First-principles data

Calculations on IrKS₂ in R3m, no. 160 (uniaxial strain ε = +3% along [0001]) with r²SCAN yield a strain energy of 4.833 meV atom⁻¹ and a uniaxial stress (+ tensile, − compressive) of 2.533 GPa.
With GLLB-SC, we obtain for N₂SiZn in R-3m, no. 166 a conduction-band effective mass of 0.45 m₀.
With WC, we obtain for S₃Sn₂Sr in P-3m1, no. 164 a calculated E_g of 0.5 eV.
With GGA-PBEsol, we obtain for RuAl2 in Fddd (remark: without LO-TO splitting) a highest Γ-point phonon frequency of 470 cm-1.
Calculations on Al₄Ga₂N₅P in P3m1, no. 156 (+2.25% (11-20) biaxial strain, out-of-plane dimension fixed) with AM05 yield a density of states within about 0.4 eV of the Fermi energy of 0.065 states/eV per atom.
With r²SCAN, we obtain for Sc2S in P63/mmc (on the lattice of Sc2Se) a ρ_0 × λ (∥ c) of 8.007 10⁻¹⁶ Ω m².
With HSE, we obtain for Ta2SiP in P4mm a calculated E_g of 0.0 eV.
Calculations on NbS₃V₂ in R32, no. 155 with LDA yield an E_form of -1.2 eV per atom.
With HSE, we obtain for S₂SeTeZn₄ in I-4, no. 82 (biaxially strained by -1% in the (100) plane) a calculated E_g of 2.6 eV.
With optPBE-vdW, we obtain for CmCo₂ in Fd-3m, no. 227 (in the CmPt2 lattice) a density of states within about 0.2 eV of the Fermi energy of 1.554 states/eV per atom, a spin polarization near the Fermi level of -72.68 % and a maximum spin magnetic moment on a single atom of 6.496 μ_B.
Calculations on AlIn₃N₆Sc₂ in P3m1, no. 156 with r²SCAN yield a wavenumber of the lowest-lying optical phonon at the Brillouin zone centre (negative if imaginary) of 72.66 cm-1, an average lattice thermal conductivity at 300 K of 5.448 W/m·K, a κ_L (⊥ c, 300 K) of 6.035 W/m·K and an average lattice thermal conductivity of the isotopically pure crystal at 300 K of 5.451 W/m·K.
Calculations on ordered Cd₀.₇₅Zn₀.₂₅O in P-43m, no. 215 with MACE-MPA-0+D3(BJ) (machine-learned potential) yield a wavenumber of the lowest-lying optical phonon at the Brillouin zone centre (negative if imaginary) of 68.95 cm-1.
With HSE, we obtain for beta-cristobalite SiO2 in I-42d (+1.6% biaxial strain in the (001) plane) a unit cell dimension a of 5.116 angstrom, a c of 7.284 angstrom, a ρ of 2.094 g/cm3, a nearest-neighbor distance averaged over all atoms of 1.609 angstrom, a shortest center-to-vertex distance in the Si coordination polyhedron of 1.609 angstrom and a maximum first-shell Si–neighbour separation r_max of 1.609 angstrom. As measured, unstrained SiO2 (α-tridymite) has a density of 2.26 g/cm³. As measured, unstrained SiO2 (β-cristobalite, I-42d) has a = 5.07, c = 7.17 Å.
Calculations on CRb in Immm, no. 71 with BEEF-vdW yield a volume of 32 Å³/atom.
With LDA, we obtain for InAlBAs3 in Cm a calculated minimum direct energy gap of 0.430 eV.
With optB86b-vdW, we obtain for Al₃AsSb₂ in I-4m2, no. 119 a polycrystalline transverse sound velocity of 2.787 km/s and a Debye temperature from elastic constants of 305.7 K.
Calculations on MoNbW₈ in P-1, no. 2 (-4.5% (001) biaxial strain, out-of-plane dimension fixed) with HSE12s+SOC yield a calculated E_g of 0.0 eV.
Calculations on SrRhSi6 in P4/mmm with MS-PBEl yield a density of states within about 0.2 eV of the Fermi energy of 0.163 states/eV per atom.
With r²SCAN+D3(BJ), we obtain for SSe₃TaW in P3m1, no. 156 (remark: without LO-TO splitting) a highest Γ-point phonon frequency of 377 cm-1.
With r²SCAN, we obtain for NOSc₂ in C2/m, no. 12 a volume of 11 Å³/atom.
With HSE, we obtain for ZnTa2N4 in Fd-3m a calculated minimum direct energy gap of 1.161 eV and a directional harmonic mean hole mass ⟨1/m_h*⟩⁻¹ of 0.378 m₀.
With optB88-vdW, we obtain for Cd3Hg2Te5 in R3m (remark: doubtful: it includes the strain energy of another functional's geometry) an E_form of -0.3 eV per atom.
Calculations on AgAu₂La in I4/mmm, no. 139 with r²SCAN yield a volume of 23 Å³/atom.
With SevenNet-0 (machine-learned potential), we obtain for SeTe₂Zr₃ in R32, no. 155 a polycrystalline transverse sound velocity of 2.263 km/s and a Debye temperature from elastic constants of 265.1 K.